rhombohedral Rh2AgSn4 (R-3m) was studied in DFT (r2SCAN), where its bulk modulus equals 97 GPa.
Sr4Cu3In (Pmm2) was studied in DFT (r2SCAN), where its bulk modulus equals 28 GPa.
Within r2SCAN+U, SrV3(BO3)4 (P1) is found to have a bulk modulus of 166 GPa.
hexagonal Ti3Ru2Sn3 (P-62m) was studied in DFT (r2SCAN), where its bulk modulus equals 142 GPa.
monoclinic ordered MnTe0.5Se1.5 (Pm) was studied in r2SCAN+rVV10, where its bulk modulus equals 38 GPa.
orthorhombic CaFeInO4 (Cmcm) was studied in r2SCAN+U, where its bulk modulus equals 107 GPa.
Within DFT (r2SCAN), orthorhombic Sc3AsO7 (C222_1) is found to have a bulk modulus of 188 GPa.
Within DFT (r2SCAN), LaPt2Zn2 (I4/mmm) is found to have a bulk modulus of 117 GPa.
Within r2SCAN+U, triclinic CrVO3 (P1) is found to have a bulk modulus of 228 GPa.
Within DFT (r2SCAN), La2Ir4AlSn3 (P-4m2) is found to have a bulk modulus of 138 GPa.
Within DFT (r2SCAN), monoclinic Zr6C2NS3 (C2/m) is found to have a bulk modulus of 165 GPa.
Within DFT (r2SCAN), tetragonal Co2NiAl3 (P4/mmm) is found to have a bulk modulus of 177 GPa.
Within DFT (r2SCAN), hexagonal NdCo4B (P6/mmm) is found to have a bulk modulus of 156 GPa.
FrAcS2 (R-3m) was studied in r2SCAN+rVV10, where its bulk modulus equals 38 GPa.
Within DFT (r2SCAN), orthorhombic Mo2Rh3Ir3 (Amm2) is found to have a bulk modulus of 332 GPa.
tetragonal Ag3Ni2F7 (I4/mmm) was studied in r2SCAN+U, where its bulk modulus equals 90 GPa.
Within DFT (r2SCAN), cubic antiperovskite Ca3SbN is found to have a bulk modulus of 63 GPa.
Ti2SiC (P63/mmc) was studied in DFT (r2SCAN), where its bulk modulus equals 175 GPa.
Within r2SCAN+rVV10, La8SbP3Te4 (R-3m) is found to have a bulk modulus of 66 GPa.
Within DFT (r2SCAN), tetragonal Ca2TiRh4As3 (P-4m2) is found to have a bulk modulus of 134 GPa.
Within r2SCAN+rVV10, monoclinic La2(C4O4)(SO4)2·4H2O (P2_1/c) is found to have a bulk modulus of 48 GPa.
orthorhombic zirconium diphosphide (Pnma) was studied in DFT (r2SCAN), where its bulk modulus equals 131 GPa.
LaMnO4 (P21/c) was studied in r2SCAN+U, where its bulk modulus equals 105 GPa.
tetragonal SrCoSi (P4/nmm) was studied in r2SCAN+rVV10, where its bulk modulus equals 44 GPa.
Within r2SCAN+U+rVV10, monoclinic CrSbF10 (P2_1/c) is found to have a bulk modulus of 17 GPa.
Within DFT (r2SCAN), La4PtAgAu2 (R-3m) is found to have a bulk modulus of 71 GPa.
Within r2SCAN+U, CrV(PO4)2 (P1) is found to have a bulk modulus of 162 GPa.
MnSc2O4 (Fd-3m) was studied in r2SCAN+U, where its bulk modulus equals 157 GPa.
Within r2SCAN+rVV10, triclinic Pr6CoBr10 (P-1) is found to have a bulk modulus of 19 GPa.
rhombohedral LiSc3Cl8 (R-3m) was studied in r2SCAN+rVV10, where its bulk modulus equals 23 GPa.
Within DFT (r2SCAN), monoclinic RhPtZn4 (C2/m) is found to have a bulk modulus of 159 GPa.
Within r2SCAN+rVV10, orthorhombic BaYCuTe2S (Cmcm) is found to have a bulk modulus of 51 GPa.